Computed values

formula, space group, system, theory, result
orthorhombic Pd₄Zr₃Si₄, "Immm, #71", -, r²SCAN, "ρ_ph(300 K) along the best-conducting direction (r2SCAN, SOC-corrected where applicable) 34.75 micro-ohm cm"
rhombohedral Cd₂AgRb, "R3m, #160", -, r²SCAN, "ρ_ph(300 K) along the best-conducting direction (r2SCAN, SOC-corrected where applicable) 12.59 micro-ohm cm"
ZrTiC, Imma, spin-orbit: if heavy, r²SCAN, "ρ_ph(300 K) along the best-conducting direction (r2SCAN, SOC-corrected where applicable) 35.87 micro-ohm cm; resistivity along the most resistive direction divided by that along the least resistive (r²SCAN, any spin-orbit correction included) 1.91; r2SCAN Ziman electron-phonon resistivity at 77 K, SOC-corrected where applicable 4.51 micro-ohm cm; phonon-limited TCR at room temperature 0.428 % per K; r2SCAN Drude scattering time τ of electrons at room temperature, including any SOC correction 27.0 fs; bare plasma frequency from the r2SCAN functional, after any correction for spin-orbit effects 1.97 eV"
tetragonal CuMg₂Sc, "I4/mmm, #139", -, r²SCAN, "ρ_ph(300 K) along the best-conducting direction (r2SCAN, SOC-corrected where applicable) 19.50 micro-ohm cm"
orthorhombic Cu₂Y₂Ge₃, "Cmcm, #63", spin-orbit: if heavy, r²SCAN, "ρ_ph(300 K) along the best-conducting direction (r2SCAN, SOC-corrected where applicable) 45.99 micro-ohm cm; resistivity along the most resistive direction divided by that along the least resistive (r²SCAN, any spin-orbit correction included) 2.06; r2SCAN Ziman electron-phonon resistivity at 77 K, SOC-corrected where applicable 10.56 micro-ohm cm; temperature coefficient of the phonon-limited resistivity at room temperature (r2SCAN, with any spin-orbit correction) 0.353 % per K; r2SCAN Drude scattering time τ of electrons at room temperature, including any SOC correction 7.8 fs; Drude plasma frequency calculated with r2SCAN 3.30 eV"
tetragonal ZrSc₄N₄, "I4/m, #87", -, r²SCAN, "ρ_ph(300 K) along the best-conducting direction (r2SCAN, SOC-corrected where applicable) 23.52 micro-ohm cm"
InZr₂C MAX phase, "P6₃/mmc, #194", -, r²SCAN, "ρ_ph(300 K) along the best-conducting direction (r2SCAN, SOC-corrected where applicable) 11.04 micro-ohm cm"
YPd7As2, I4/mmm, -, r²SCAN, "ρ_ph(300 K) along the best-conducting direction (r2SCAN, SOC-corrected where applicable) 24.95 micro-ohm cm"